galena (PbS), Ca<sub>Pb</sub>, μ<sub>i</sub> = μ<sub>i</sub>(pure element) for every species by rev-vdW-DF2 with HSE06 band edges (remark: not checked against measurements) -> formation energy with Fermi level in mid gap -3.31 eV, most stable charge with Fermi level in mid gap 0.00 e
hexagonal GeO<sub>2</sub>, Pb<sub>Ge</sub>, μ<sub>i</sub> = μ<sub>i</sub>(pure element) for every species by rev-vdW-DF2 with HSE06 band edges (remark: not converged with the cell's size; not checked against measurements) -> formation energy with Fermi level in mid gap 3.28 eV, most stable charge with Fermi level in mid gap 0.00 e
cubic ordered Ga<sub>0.75</sub>Al<sub>0.25</sub>P [P-43m, no. 215], Ta<sub>i</sub>, ordered alloy, chemical potentials referenced to the elemental phases by r2SCAN with HSE06 band edges (remark: a lower state may be missing; not checked against measurements) -> formation energy with Fermi level in mid gap 3.99 eV, most stable charge with Fermi level in mid gap 1 e
ZnTe [F-43m], Pb on Zn's site, with the pure elements as reservoirs by r2SCAN+rVV10 with HSE06 band edges (remark: not checked against measurements) -> formation energy with Fermi level in mid gap 1.59 eV, most stable charge with Fermi level in mid gap 0.00 e
cubic ordered AlSb<sub>0.75</sub>As<sub>0.25</sub> [P-43m, no. 215], Zn<sub>Al</sub>, ordered alloy, chemical potentials referenced to the elemental phases by r2SCAN+rVV10 with HSE06 band edges (remark: not checked against measurements) -> formation energy with Fermi level in mid gap 0.56 eV, most stable charge with Fermi level in mid gap -1 e
B-Ta2O5 [C2/c], Pd on Ta's site, with the pure elements as reservoirs by HSE06 (remark: a hybrid suits this metal reservoir poorly; not checked against measurements) -> formation energy with Fermi level in mid gap 10.29 eV, most stable charge with Fermi level in mid gap -1 e, formation energy with Fermi level at valence band top (charge 0) 11.40 eV, formation energy with Fermi level at valence band top (charge -1) 12.66 eV, formation energy with Fermi level at valence band top (charge -2) 15.18 eV, formation energy with Fermi level at valence band top (charge -3) 18.04 eV
cubic ordered Ga<sub>0.875</sub>Al<sub>0.125</sub>As [F-43m, no. 216], Co<sub>Ga</sub>, atomically ordered alloy, substitution at the 4a Wyckoff site, 4 neighbouring As atoms, average site–As distance 2.46 Å, atoms exchanged with the pure elements by HSE06 (remark: a hybrid suits this metal reservoir poorly; not checked against measurements) -> formation energy with Fermi level in mid gap 0.62 eV, most stable charge with Fermi level in mid gap -1 e, formation energy with Fermi level at valence band top (charge 0) 1.17 eV, formation energy with Fermi level at valence band top (charge -1) 1.37 eV
triclinic ordered GeSe<sub>0.25</sub>S<sub>0.75</sub> [P-1, no. 2], P<sub>S</sub>, ordered alloy, Wyckoff site 2i with 3 Ge neighbors at an average distance of 2.44 Å, chemical potentials of the pure elements by HSE06 (remark: not checked against measurements) -> formation energy with Fermi level in mid gap 0.86 eV, most stable charge with Fermi level in mid gap -1 e, formation energy with Fermi level at valence band top (charge +1) 1.51 eV, formation energy with Fermi level at valence band top (charge 0) 1.51 eV, formation energy with Fermi level at valence band top (charge -1) 1.68 eV
rhombohedral TiBaO<sub>3</sub>, Au<sub>Ti</sub>, μ<sub>i</sub> = μ<sub>i</sub>(pure element) for every species by r2SCAN with HSE06 band edges (remark: not checked against measurements) -> formation energy with Fermi level in mid gap 11.11 eV, most stable charge with Fermi level in mid gap -1 e
2H-MoSe2 [P63/mmc], interstitial Pd, with the pure elements as reservoirs by rev-vdW-DF2 with HSE06 band edges (remark: a lower state may be missing; not checked against measurements) -> formation energy with Fermi level in mid gap 1.40 eV, most stable charge with Fermi level in mid gap 0.00 e
MgAl2O4 spinel [Fd-3m], Nb on Al's site, with the pure elements as reservoirs by r2SCAN with HSE06 band edges (remark: not checked against measurements) -> formation energy with Fermi level in mid gap 3.12 eV, most stable charge with Fermi level in mid gap 1 e
Aurivillius-phase SrBi2Ta2O9 [Cmc21], B on O's site, on the 8b site with 1 Ta neighbours at a mean 1.89 Å, with the pure elements as reservoirs by rev-vdW-DF2 with HSE06 band edges (remark: an unsure finite-size correction; a lower state may be missing; not checked against measurements) -> formation energy with Fermi level in mid gap -1.74 eV, most stable charge with Fermi level in mid gap 5 e
cubic ordered Mg<sub>0.25</sub>Zn<sub>0.75</sub>Se [P-43m, no. 215], Re<sub>Mg</sub>, ordered alloy, chemical potentials referenced to the elemental phases by r2SCAN with HSE06 band edges (remark: not checked against measurements) -> formation energy with Fermi level in mid gap 5.38 eV, most stable charge with Fermi level in mid gap 1 e
cubic Dy<sub>2</sub>O<sub>3</sub>, Re<sub>Dy</sub>, Wyckoff site 8a, coordination number 6 with O ligands, mean distance 2.28 Å, each chemical potential equal to the energy per atom of the pure element by HSE06 (remark: a hybrid suits this metal reservoir poorly; the guest's 4f shell is frozen; not checked against measurements) -> formation energy with Fermi level in mid gap 5.92 eV, most stable charge with Fermi level in mid gap 1 e, formation energy with Fermi level at valence band top (charge +4) -1.92 eV, formation energy with Fermi level at valence band top (charge +3) -0.92 eV, formation energy with Fermi level at valence band top (charge +2) 0.84 eV, formation energy with Fermi level at valence band top (charge +1) 3.19 eV
cubic ordered Mg<sub>0.75</sub>Cd<sub>0.25</sub>Te [P-43m, no. 215], Ti<sub>Mg</sub>, ordered alloy, chemical potentials referenced to the elemental phases by HSE06 (remark: a hybrid suits this metal reservoir poorly; not checked against measurements) -> formation energy with Fermi level in mid gap 0.78 eV, most stable charge with Fermi level in mid gap 0.00 e, formation energy with Fermi level at valence band top (charge +2) -0.45 eV, formation energy with Fermi level at valence band top (charge +1) -0.33 eV, formation energy with Fermi level at valence band top (charge 0) 0.78 eV
monoclinic WO<sub>3</sub> [P2<sub>1</sub>/c, no. 14], Sr<sub>W</sub>, μ<sub>i</sub> = μ<sub>i</sub>(pure element) for every species by HSE06 (remark: a hybrid suits this metal reservoir poorly; not checked against measurements) -> formation energy with Fermi level in mid gap 6.04 eV, most stable charge with Fermi level in mid gap 0.00 e, formation energy with Fermi level at valence band top (charge +4) 1.21 eV, formation energy with Fermi level at valence band top (charge +2) 3.19 eV, formation energy with Fermi level at valence band top (charge 0) 6.04 eV, formation energy with Fermi level at valence band top (charge -2) 9.42 eV
cadmoselite (CdSe), Be<sub>Cd</sub>, μ<sub>i</sub> = μ<sub>i</sub>(pure element) for every species by rev-vdW-DF2 with HSE06 band edges (remark: not checked against measurements) -> formation energy with Fermi level in mid gap -0.28 eV, most stable charge with Fermi level in mid gap 0.00 e
ferroelectric TaLiO<sub>3</sub>, Cl<sub>i</sub>, μ<sub>i</sub> = μ<sub>i</sub>(pure element) for every species by HSE06 (remark: a lower state may be missing; the guest may have taken a host atom's site; not checked against measurements) -> formation energy with Fermi level in mid gap 4.39 eV, most stable charge with Fermi level in mid gap 1 e
rhombohedral perovskite AlLaO<sub>3</sub>, Ta<sub>La</sub>, μ<sub>i</sub> = μ<sub>i</sub>(pure element) for every species by rev-vdW-DF2 with HSE06 band edges (remark: not checked against measurements) -> formation energy with Fermi level in mid gap 4.52 eV, most stable charge with Fermi level in mid gap 2 e
Si2CN4 [Aea2], interstitial Ru, with the pure elements as reservoirs by r2SCAN with HSE06 band edges (remark: a lower state may be missing; not checked against measurements) -> formation energy with Fermi level in mid gap 3.63 eV, most stable charge with Fermi level in mid gap 0.00 e
tetragonal ordered In<sub>0.5</sub>Al<sub>0.5</sub>P [P-4m2, no. 115], Ag<sub>i</sub>, μ<sub>i</sub> = μ<sub>i</sub>(pure element) for every species by r2SCAN with HSE06 band edges (remark: a lower state may be missing; not checked against measurements) -> formation energy with Fermi level in mid gap 1.78 eV, most stable charge with Fermi level in mid gap 1 e
tetragonal ordered AlSb<sub>0.5</sub>As<sub>0.5</sub> [P-4m2, no. 115], O<sub>As</sub>, ordered alloy, chemical potentials referenced to the elemental phases by r2SCAN+rVV10 with HSE06 band edges (remark: not checked against measurements) -> formation energy with Fermi level in mid gap -1.25 eV, most stable charge with Fermi level in mid gap 1 e
zircon (ZrSiO<sub>4</sub>), Nb<sub>Zr</sub>, μ<sub>i</sub> = μ<sub>i</sub>(pure element) for every species by r2SCAN with HSE06 band edges (remark: not checked against measurements) -> formation energy with Fermi level in mid gap 3.02 eV, most stable charge with Fermi level in mid gap 1 e
monoclinic ordered Sc<sub>0.125</sub>Al<sub>0.875</sub>N [Cm, no. 8], Pd<sub>i</sub>, ordered alloy, chemical potentials referenced to the elemental phases by rev-vdW-DF2 with HSE06 band edges (remark: a lower state may be missing; not converged with the cell's size; not checked against measurements) -> formation energy with Fermi level in mid gap 5.09 eV, most stable charge with Fermi level in mid gap 0.00 e